Fe, (0001) film, about 10 Å thick, with Co for the outermost Fe
functional: GGA-PBE
remark: doubtful
magnetic moment: 0.71 μB per atom

CoMg2Zn2O5 (Imm2)
functional: LAK
magnetic moment: 0.30 μB per atom

B2 CoFe (Pm-3m, no. 221)
functional: GGA-PBEsol
magnetic moment: 2.25 μB per atom
experimental value: saturation moment per atom 2.5 μB (0 K)

CsCl-type MnNi, (110)-oriented surface, 8.1 Å thick film
functional: GGA-PBE
magnetic moment: 2.15 μB per atom

CrCuS2 (R3m, no. 160)
functional: LDA+U
magnetic moment: 0.75 μB per atom

Fe2Cr (P-3m1, no. 164), (10-10)-oriented surface, 13.7 Å thick film
functional: GGA-PBEsol
magnetic moment: 1.27 μB per atom

Co2NiCu2 (Immm), (001) surface, 18.6 Å film
functional: GGA-PBEsol
magnetic moment: 0.76 μB per atom

TaVNbTiO8 (Pm, no. 6)
functional: r²SCAN
magnetic moment: 0.25 μB per atom

Cu4Ag2NiCo (Pm, no. 6)
functional: r²SCAN
magnetic moment: 0.33 μB per atom

H2CrO2 (Cmc21), sheet, 2 layers
functional: r²SCAN
remark: not the ground state
magnetic moment: 0.80 μB per atom

Co2Fe (P-3m1, no. 164)
functional: DFT-LDA
magnetic moment: 1.83 μB per atom

half-Heusler NiDySb
functional: GGA-PBEsol
magnetic moment: 1.65 μB per atom

NiCo4Fe5 (P4/mmm, no. 123), (110)-oriented surface, 4.0 Å thick film
functional: GGA-PBEsol
remark: doubtful
magnetic moment: 2.13 μB per atom

Mn2Sb (P4/nmm, no. 129), (100)-oriented surface, 7.7 Å thick film
functional: DFT-LDA
remark: not the ground state; doubtful: the cells may differ in a second way, such as a distortion that only some of them made, so their differences needn't come from the stated change
magnetic moment: 1.84 μB per atom

rhombohedral V2O3, (0001)-oriented surface, 7.1 Å thick film
functional: GGA-PBEsol
remark: doubtful
magnetic moment: 0.19 μB per atom

Co, thin (111)-oriented layer, ≈10 Å thick, Co → Cu substitution at the outermost Co sites
functional: DFT-LDA
magnetic moment: 0.96 μB per atom

ReCu2Br6 (R-3, no. 148), atomically thin sheet, 1L
functional: rev-vdW-DF2
magnetic moment: 0.33 μB per atom

Al2AgCo (P4/mmm, no. 123), (110)-oriented surface, 8.2 Å thick film
functional: GGA-PBE
magnetic moment: 0.02 μB per atom

Ni2Rh3Ru (C2/m, no. 12)
functional: GGA-PBE
magnetic moment: 0.13 μB per atom

Cr4CdMgSe8 (F-43m, no. 216)
functional: B3LYP
magnetic moment: 0.86 μB per atom

CrTaO4 (Cmmm), (100) surface, 13.0 Å film
functional: GGA-PBE
magnetic moment: 0.48 μB per atom

Mn2SiGe (P21), (100) surface, 13.7 Å film
functional: GGA-PBE
magnetic moment: 0.70 μB per atom

GdAlO3 (C2/m)
functional: GGA-PBEsol
magnetic moment: 1.40 μB per atom

Fe2MgO3 (I4/mmm, no. 139)
functional: GGA-PBEsol
magnetic moment: 1.33 μB per atom